Calculated properties

initially bare Mo(110), then modified (added Cl: 1.2 per nm²), recoil ejection of MoCl from the surface, kick along the outward normal to the group MoCl as a whole with ligands that it shared with its neighbours, which has 10 Mo-Mo and 2 Cl-Mo bonds to the surface and whose Mo lies 1.92 Å below the highest atom, 0.84 nm² cell at 0 K; r2SCAN molecular dynamics (remark: this method missed its lab check on differences between elements' cohesive energies; the threshold for a recoil of one of its atoms alone could be quite different); threshold energy for recoil ejection 8.85 eV; recoil threshold in units of the frozen-atom removal energy 1.07
gas-phase ligand exchange Ta((CH3)3CN)(N(CH3)2)3 + SiH(CH3)3 → TaH((CH3)3CN)(N(CH3)2)2 + Si(CH3)3(N(CH3)2); ωB97M-V//ωB97X-D3(BJ) (remark: not checked against measurements); activation enthalpy ΔH‡ at 298 K for the singlet pathway from isolated reactants 43.0 kJ/mol
surface step AlH2(N(CH3)2)* → AlH2* + N(CH3)2* on the Al/Ru-terminated RuAl(110) surface; harmonic transition-state theory on rev-vdW-DF2 (remark: this method missed its lab check on barriers); decadic logarithm of the forward rate coefficient in s⁻¹ at 200 °C 0.4; decadic logarithm of the forward rate coefficient in s⁻¹ at 300 °C 2.2; decadic logarithm of the forward rate coefficient in s⁻¹ at 400 °C 3.6; log₁₀(k_−1/s⁻¹), reverse step, per site with θ = 1 for each reacting adsorbate, T = 300 °C 10.9; log10 of the reaction probability per gas-surface collision at 300 °C 0.0
amorphous SiO2 with a surface OH density of 4.1 nm⁻², band of the C-C stretch of CH bonded to two C and Ru (the higher in wavenumber of 2 such; 2 modes per cell) at the reacting site before the step O-H* + O-Ru(C5H5)* → (O)2Ru* + CpH (earlier: RuCp2 binds at O-H and loses Cp as CpH), 1.5 nm² surface cell; PBEsol (remark: not checked against measurements; one small patch, and a learned potential made the glass; rough, from few k-points); infrared intensity per cell, sum of the two in-plane polarizations 2.0 km/mol
monoclinic HfO2 (P21/c), La on Hf's site next to S on O's site, charge 0, spin 1/2, on the O site with 3 Hf at a mean 2.08 Å, about C1 symmetry, nucleus: La with 6 O at 2.24 to 2.45 Å and 1 S at 2.94 Å, part of the defect, 2.94 Å from the atom with the most spin; DD-PBE0 on HSE06 geometries (remark: this charge is never the stable one; the isotropic part lacks core polarization); isotropic hyperfine constant a_iso of ¹³⁹La 47.3 MHz; ¹³⁹La dipolar hyperfine term A_dip (A∥ = A_iso + 2A_dip) 16.3 MHz
the reaction AlCl3* → AlCl2* + Cl* on Al-terminated Al3Ti(110) precovered with 3.6 CH3CH(CH3)O per nm², 1.4 nm² cell; r2SCAN+rVV10//rev-vdW-DF2 (remark: the same calculation in rev-vdW-DF2 missed its lab check on clean surfaces' barriers; the layer rearranges into a higher form than its reference, and a lower one may exist; an adsorbed state may be short-lived; no saddle was found on the path); proposed-path barrier height above the adsorbed initial state 0.20 eV
reaction Ir(C2H4)2(acac)* + O* → Ir(CH3C(O)CC(CH3)O)(C2H4)2* + OH* on Ir(211) precovered with 7.7 O per nm², 1.82 nm² cell, acac: acetylacetonate; r2SCAN+rVV10//rev-vdW-DF2 (remark: the same calculation in rev-vdW-DF2 missed its lab check on clean surfaces' barriers; the barrier may be too high, as the path starts above the reactants' lowest state; the clean surface's cell may differ in width; it binds differently on the clean surface); ΔE_TS relative to the clean surface (gas-phase reference for both) 3.03 eV
gas-phase ligand exchange Cu(P(CH3)3)(acac) + SiH2Cl2 → Cu(P(CH3)3)Cl + SiH2ClOC(CH3)(CHC(CH3)(O)), acac: acetylacetonate; transition-state theory with Eckart tunneling on r2SCAN-D4//ωB97X-D3(BJ) (remark: not checked against measurements; overstated, as the saddle lies below the reactants); common logarithm of the high-pressure limiting rate coefficient in cm³ molecule⁻¹ s⁻¹ at 100 °C -19.0; common logarithm of the high-pressure limiting rate coefficient in cm³ molecule⁻¹ s⁻¹ at 200 °C -18.5; common logarithm of the high-pressure limiting rate coefficient in cm³ molecule⁻¹ s⁻¹ at 300 °C -18.1; common logarithm of the high-pressure limiting rate coefficient in cm³ molecule⁻¹ s⁻¹ at 400 °C -17.9
Al(CH3CH)(C2H5)2 + H2 abstraction channel of the gas-phase H + Al(C2H5)3 reaction; ωB97X-D3(BJ); activation entropy ΔS‡ at 298 K and 1 bar for the doublet pathway from isolated reactants -83.7 J/(mol K); ΔZPVE from the separated reactants to the doublet TS -6.1 kJ/mol
the aqueous cleavage of the Ga-As bond of Ga(OH)2(H2O)-AsH2 (a cluster model of GaAs) by HF, 6 further explicit waters, etchant at 1 mol/L, a path on which the metal first binds the new group; PBE0-D3(BJ)/SMD//B3LYP-D4 (remark: this method missed its lab check; includes the metal's uptake of water; the metal may hold too few waters); Gibbs free energy of the reactant complex relative to the separated reactants at 25 °C -26.6 kJ/mol; activation free energy from the separated reactants to the first transition state (Ga–F bond formation) at 25 °C 12.9 kJ/mol; ΔG for forming the first intermediate, with the bond unbroken and a new non-water ligand on the metal, from the separate reactants at 25 °C -33.4 kJ/mol; ΔG(separated reactants → TS2) at 25 °C with 2 H transfers in TS2 34.8 kJ/mol; G(INT2) − G(separated reactants) at 25 °C (bond intact, new non-aqua ligand on the metal) 7.3 kJ/mol; free energy of the product complex with respect to the isolated reactants at 25 °C -10.6 kJ/mol
interstitial F in amorphous In-Ga-Zn oxide (In:Ga:Zn = 2:1:1), at a site where it rests at charge -1 as a fluoride ion, with F bonded to In at 2.22 Å, In at 2.23 Å, Fermi level at the conduction band minimum, against ½F2; HSE06 (relaxed in HSE06) (remark: a learned potential made the glass; not checked against measurements; one site in one model); energy of formation for charge state -1 -3.13 eV
LaCl3 (bulk) (P63/m), etch reaction LaCl3(s) + 3 C2H6(g) → La(C2H5)3(g) + 3 HCl(g); r2SCAN+rVV10; ΔE_rxn per atom removed (overall reaction) 11.68 eV
bare ZnO(10-10) in the wurtzite structure, ordered monolayer of the phosphonic acid C11H26NO3P (R-PO(OH)2 → RPO3H* + H*, R = 11-aminoundecyl, H* on a surface anion), 3.98 × 10¹⁴ molecules/cm², 2 per cell; r2SCAN+rVV10 on rev-vdW-DF2 geometries (remark: not checked against measurements; a proton has passed between the heads, so the equation gives their average form); average reaction energy per adsorbate (uncoated surface and gas as reference, negative = favourable) -4.06 eV
a-GaZnO (Ga:Zn = 5:1), O atom (bonded to 3 Ga; 2.94 Å from the defect) at an O vacancy holding one H (charge +1; as H on metal; the missing O was bonded to 2 Ga and 1 Zn; nearest metals Ga at 1.8 Å, Ga at 2.2 Å, Zn at 2.4 Å, Ga at 2.9 Å and Ga at 3.1 Å); r2SCAN (remark: such values missed their lab check; a learned potential made the glass); ¹⁷O quadrupolar coupling constant C_Q 5.91 MHz; electric-field-gradient (EFG) asymmetry η 0.19
W2N (I4_1/amd), substrate-free layer, 1.13 nm thick, parallel to the (101) plane, 18 layers of atoms, both sides ending in W and cut 0.94 Å out from the next N/W plane; PBEsol on rescaled r2SCAN geometries (remark: not checked against measurements); energy ΔE above the bulk crystalline phase (T = 0 K) 0.445 eV atom⁻¹; effective surface energy γ_eff at 0 K (excess energy per nominal area) 3.36 J/m²
Ni2Si (Pnma), Rh on the Ni site (Rh_{Ni}), energetically preferred site among the inequivalent ones; r2SCAN (remark: not checked against measurements); solution energy of Rh relative to bulk Rh and bulk Ni -0.37 eV
a Si dangling bond (backed by two Si and one O) near the interface of HfO2 on Si(001), 0.6 Å into the Si from interface 2, the lower (001) face of Si against HfO2, total charge 0, reaction: Si-H + H2O → Si-OH + H2; r2SCAN (remark: one path at one site in one model; only H's modes are counted; not checked against measurements); ZPE correction to the forward barrier (H) -0.121 eV; ZPE correction to the forward barrier (D) -0.086 eV; zero-point contribution to the barrier of the back reaction with hydrogen 0.016 eV; zero-point energy correction to the reverse barrier for deuterium 0.011 eV; zero-point energy contribution to ΔE of reaction, with hydrogen -0.137 eV; reaction ZPE change, products minus reactants, with D -0.097 eV
Al(CH2CHCH2)I2(ads) → AlI2(ads) + CH2CHCH2(ads) on Ni2Al3(10-11) with Al termination; rev-vdW-DF2 (remark: this method missed its lab check; the barrier may be too low, as DFT didn't follow the whole path); E_TS − E_IS, with the adsorbed reactant as initial state 0.74 eV; apparent activation energy relative to the gas-phase reactant -2.56 eV
Ru(0001) (clean), band of the Ni-C stretch of C bonded to Ni and O (one mode per cell) at the reacting site after the step Ni(CO)4 → Ni(CO)3* + CO*, 1.0 nm² surface cell; rev-vdW-DF2 (remark: the product may have lower forms); mean bond length ⟨r⟩ of the stretching bonds 1.775 Å
a single Nb adatom on Nb(100); transition-state theory on r2SCAN+rVV10 (remark: this method missed its lab check on barriers); site-to-site jump frequency per path along the easiest direction at 25 °C 0.043 s⁻¹; site-to-site jump frequency per path along the easiest direction at 100 °C 28 s⁻¹; site-to-site jump frequency per path along the easiest direction at 250 °C 44000 s⁻¹; site-to-site jump frequency per path along the easiest direction at 400 °C 2.6e+06 s⁻¹
H interstitial in 1:4:1 (In:Ga:Zn) amorphous In-Ga-Zn oxide, 174-atom supercell, sample 6; HISS + transition-state theory with r2SCAN prefactors (remark: a learned potential made the glass; the activation energy is too high, to judge by measurements); log10 of the effective defect diffusivity in cm²/s at 100 °C, Fermi level at the conduction band minimum, including trapping at charge -1 -26.8; log10 of the effective defect diffusivity in cm²/s at 200 °C, Fermi level at the conduction band minimum, including trapping at charge -1 -21.4; log10 of the effective defect diffusivity in cm²/s at 300 °C, Fermi level at the conduction band minimum, including trapping at charge -1 -17.9; log10 of the effective defect diffusivity in cm²/s at 400 °C, Fermi level at the conduction band minimum, including trapping at charge -1 -15.3
AlSb (F-43m), La on Al's site, neutral, La relaxed off the site, like an interstitial beside a vacancy, 1e20 defects/cm³; PBEsol (partly with r2SCAN force constants) + T-matrix and Boltzmann transport (remark: the same calculation in r2SCAN missed its lab check); thermal conductivity (lattice part, 200 K) 16.1 W/(m K); thermal conductivity (lattice part, 400 K) 9.92 W/(m K); thermal conductivity (lattice part, 600 K) 7.40 W/(m K)
thermal ALD of Cu on Cu(111) from [Cu(iPr-amd)]2, then chd, doses: 10 Pa for 2 s then 100 Pa for 10 s, with 5 s purges, chd: 1,3-cyclohexadiene, iPr-amd: N,N'-diisopropylacetamidinate; a mean-field microkinetic model on optB88-vdW//rev-vdW-DF2 (worse than guessing on published processes) (remark: this model missed its lab check; the precursor already loosens a ligand as it lands; the model has no sink for the precursor's carbon, so any that stays limits growth); ALD window start temperature (temperature scan 50 to 400 °C) 50 °C
post-reactive complex in the gas-phase reaction of Nb(CH3O)5 with HCOOH to give Nb(CH3O)4(HCOO) and CH3OH, spin singlet; PW6B95-D3(BJ)//ωB97X-D3(BJ) (remark: not checked against measurements); ΔH_298 with respect to the isolated reactants -103.3 kJ/mol